First-principles data

| compound | method | nearest-neighbour C_ads–Ni_surf distance [Å] | nearest-neighbour N_ads–Ni_surf distance [Å] | longest C–C bond in the adsorbed species [Å] | largest C-N bond length inside the adsorbate [Å] |
|---|---|---|---|---|---|
| adsorbed CH3CH(C)NCHCNC(CH)CH2 on Ni(111) | rev-vdW-DF2 | 1.83 | 1.89 | 1.53 | 1.49 |